Calculated properties

zinc-blende InP (F-43m), Au on In's site by HSE06 (remark: this charge state isn't settled) → nearest-neighbor Au-P distance (charge state +1) 2.41 angstrom, off-center distance of the Au dopant, charge state +1 0.09 angstrom